{"formula": "the aqueous oxidation of the Si-H bond of SiH2F-H by H2O2", "case": "3 further explicit waters, etchant at 1 mol/L, an alternative to the lowest path found, multistep oxidation", "xc": "PBE0-D3(BJ)/SMD//B3LYP-D4", "remark": "this method missed its lab check; rough, as a constrained structure stands in for a saddle", "Gibbs free energy of activation ΔG‡ at 25 °C for the greatest climb from the reactants or any previously reached minimum [kJ/mol]": 89.3}